{"formula": "missing O atom with S added, near the boundary of amorphous Al2O3 on amorphous SiO2", "case": "in the amorphous Al2O3, 0.6 Å away from interface 1", "xc": "HISS", "remark": "one site in one model; a metastable level in HSE06; includes a wider rearrangement of the stack; its depth differs with its charge; the same calculation in HSE06 missed its lab check", "E_t − E_v (+2/+1), a-Al2O3 [eV]": 2.30}